Calculated properties

With MACE-MPA-0 (machine-learned potential), we obtain for monoclinic Ag2 Ba2 Ca1 S4 (space group C2/m) an E_form of -1.40 eV atom⁻¹. Calculations on Zr_{Sr} in cubic STO (space group Pm-3m) (Zr doping level: 12.5%) with DFT (r2SCAN) (remark: doubtful: the moment doesn't fit the electron count, so bands are partly filled on this k-mesh) yield a total spin magnetic moment of the cell of 0.667 μ_B and a maximum spin magnetic moment on a single atom of 0.390 μ_B.